DFT results

According to r2SCAN+rVV10, C₁₆H₁₄N₂O₄Zn (No. 2) has an electron mass (at 5° from [110]) of 28 m_e and an electron mass (at 10° from [1−10]) of 44 m_e.